crystal  case  theory  remark  Bader charge of Ru (ground state) [e]  Bader charge of Ru (with the core hole, counting its charge) [e]
Ru(0001)-(2×2) with 0.25 ML of O in hcp sites  surface Ru atom (bonded to O and 9 Ru, and to O of the adsorbate; 1.1 Å below the adsorbate-free surface's top heavy atom; one of 2 alike) beside intact adsorbed O3, coverage 0.99 per nm²  r2SCAN on r2SCAN+rVV10 geometries  at best metastable, as a reacted form is lower  0.42  0.09
pristine RuAl(110)  surface Ru atom (bonded to H, 6 Al and 4 Ru; level with the adsorbate-free surface's top heavy atom; one of 4 alike) beside reacted Si2H6 (split into 2 × SiH (on Ru) and 4 × H (on Ru)), coverage 1.00 per nm²  r2SCAN on r2SCAN+rVV10 geometries  other products may be lower  -1.67  -1.52